{"compound": "Au2CuSc", "space_group": "Pmmn", "method": "r²SCAN", "imaginary part of the dielectric constant due to interband transitions at 0.5 eV": 82, "imaginary part of the dielectric constant due to interband transitions at 0.75 eV": 36, "imaginary part of the dielectric constant due to interband transitions at 1 eV": 23, "imaginary part of the dielectric constant due to interband transitions at 1.25 eV": 21, "imaginary part of the dielectric constant due to interband transitions at 1.5 eV": 15, "imaginary part of the dielectric constant due to interband transitions at 2 eV": 11}
{"compound": "CuAg2Zn3", "space_group": "Cmmm", "method": "r²SCAN", "imaginary part of the dielectric constant due to interband transitions at 3 eV": 11, "imaginary part of the dielectric constant due to interband transitions at 5 eV": 3.5}
{"compound": "Ga2Ni2Ge", "space_group": "P-3m1", "method": "r²SCAN", "imaginary part of the dielectric constant due to interband transitions at 0.5 eV": 27, "imaginary part of the dielectric constant due to interband transitions at 0.75 eV": 24, "imaginary part of the dielectric constant due to interband transitions at 1 eV": 28, "imaginary part of the dielectric constant due to interband transitions at 1.25 eV": 26, "imaginary part of the dielectric constant due to interband transitions at 1.5 eV": 27, "imaginary part of the dielectric constant due to interband transitions at 2 eV": 20}
{"compound": "Ba8PdPt3", "space_group": "R-3m", "method": "r2SCAN+rVV10", "imaginary part of the dielectric constant due to interband transitions at 0.5 eV": 36, "imaginary part of the dielectric constant due to interband transitions at 0.75 eV": 22, "imaginary part of the dielectric constant due to interband transitions at 1 eV": 17, "imaginary part of the dielectric constant due to interband transitions at 1.25 eV": 13, "imaginary part of the dielectric constant due to interband transitions at 1.5 eV": 12, "imaginary part of the dielectric constant due to interband transitions at 2 eV": 7.0}